Calculated properties

Calculations on the (10-10) surface of ReTaSi [P-62m, no. 189] (slab thickness = 11.8 Å) with r²SCAN+SOC yield an electronic DOS in a window of about ±0.2 eV centered on the Fermi energy of 0.344 states/eV per atom. Calculations on Lu substituting for Sb (site 1 of 2) in hexagonal GeSb4Te7 [P-3m1] (1 in 12) with hybrid DFT (HSE06) (remark: doubtful: it includes the strain energy of another functional's geometry) yield a substitution energy E_sub of -3.56 eV. With DFT (r2SCAN), we obtain for Ge on the Mn site (Ge_Mn) in SnCo2Mn [Fm-3m, no. 225] (site fraction 1/8) an electronic DOS in a window of about ±0.4 eV centered on the Fermi energy of 0.494 states/eV per atom, an electron spin polarization in an energy window around E_F of -0.77 %, a total spin magnetic moment of the cell of 38.92 μ_B and a largest local spin magnetic moment μ_spin of 3.537 μ_B. Calculations on In substituting for Cd in CdSnZn2Te4 [I-4] (1 in 4) with DFT (r2SCAN) yield a computed HOMO-LUMO energy gap ΔE_HL of 0.000 eV. With DFT (r2SCAN), we obtain for Mn substituting for Cu in Pt2CuAl [P4/mmm] (25% Mn) an electronic DOS in a window of about ±0.4 eV centered on the Fermi energy of 0.229 states/eV per atom, an electron spin polarization in an energy window around E_F of -19.67 %, a total spin magnetic moment of the cell of 4.285 μ_B and a largest local spin magnetic moment μ_spin of 4.003 μ_B. With r²SCAN+SOC, we obtain for the (110) surface of ordered Hf0.8Zr0.2C [I4/mmm, no. 139] (slab thickness = 6.9 Å) an electron work function of 3.79 eV. With DFT-PBEsol, we obtain for Ni on the Rh site (Ni_Rh) in Al3CuCoRh [C2, no. 5] (site fraction 1/4) a substitution energy E_sub of 0.76 eV. Calculations on BiCuCaBaO5 [P4mm, no. 99] with DFT (r2SCAN) (remark: doubtful) yield an electronic DOS in a window of about ±0.4 eV centered on the Fermi energy of 0.198 states/eV per atom. Calculations on a (110)-cut slab of LaO (thickness t ≈ 10 Å) with hybrid DFT (HSE06) yield a computed E_g of 0.00 eV. With hybrid DFT (HSE06), we obtain for the (101) surface of Al4NiLa2Ge2 [I4/mmm, no. 139] (slab thickness = 12.4 Å) a computed E_g of 0.00 eV. With hybrid DFT (HSE06), we obtain for GaIn5Sb6 [Pmm2, no. 25] a computed largest spacing between adjacent energy levels near the Fermi level of 0.295 eV and a computed HOMO-LUMO energy gap ΔE_HL of 0.295 eV. Calculations on Au substituting for Mg in MgTiF6 [Fm-3m] (1 in 8) with PET-OMat-S+D3(BJ) (machine-learned potential) yield a substitution energy E_sub of 9.13 eV. With DFT-PBEsol, we obtain for a neutral interstitial N atom (N_i) in InPdTi [P63/mmc, no. 194] (cell size N_atoms = 36) an electronic DOS in a window of about ±0.4 eV centered on the Fermi energy of 0.672 states/eV per atom. Calculations on Ta on the Nb site (Ta_Nb) in NbHf3N4 [R-3m, no. 166] (site fraction 1/4) with SevenNet-0 (machine-learned potential) yield a substitution energy E_sub of 0.09 eV. Calculations on a neutral B-on-N antisite in SrRh2B2N [I4/mmm] (30-atom cell, from the pure elements) with DFT-PBEsol yield a formation energy E_f of 3.32 eV. Calculations on Ti2NbMo3 [C2] with DFT (r2SCAN) yield an electronic DOS in a window of about ±0.4 eV centered on the Fermi energy of 0.887 states/eV per atom.